First-principles data

Compound & System & Theory & Remark & log10 of the net rate per site in s⁻¹ at 150 °C, ignoring competing reactions & log10 of the net rate per site in s⁻¹ at 250 °C, ignoring competing reactions & log10 of the net rate per site in s⁻¹ at 350 °C, ignoring competing reactions \\
\hline
methylated a-SiO2 (SiOCH model) with 2.8 Si-CH3 and 1.4 OH per nm² & reaction [C5H15N2Si]* + Ru(tmm)(CO)3 → [C5H15N2Si]Ru(tmm)(CO)2* + CO (Ru(tmm)(CO)3 = tricarbonyl(trimethylenemethane)ruthenium) at a full inhibitor layer of tris(dimethylamino)(methyl)silane (bound by SiMe(NMe2)3 + H* → SiC5H15N2* + C2H7N; 0.7 per nm²), supercell area 1.45 nm², p_gas = 10 Pa & transition-state theory on r²SCAN+rVV10 & not checked against measurements; an unconfirmed saddle; one patch of a glass that a learned potential made; the slab may have a lower form; with estimated vibrations & -18.7 & -15.2 & -12.9 \\
a-Si3N4 surface bearing 4.3 NH2 groups and 4.3 NH groups per nm² & reaction [C5H7O2]* + HfCl4 → Cl* + [C5H7O2]HfCl3 at a full inhibitor layer of acetylacetone (enol) (bound by Hacac + NH2* → C5H7O2* + NH3; 3.4 per nm²), less one molecule per cell,, supercell area 1.16 nm², p_gas = 10 Pa & transition-state theory on optB88-vdW//r²SCAN+rVV10 & not checked against measurements; an unconfirmed saddle; its edge-sharing tetrahedra may be unusually reactive; one patch of a glass that a learned potential made; the separated products may be too high; the slab has a lower form; with estimated vibrations & -10.6 & -6.2 & -5.1 \\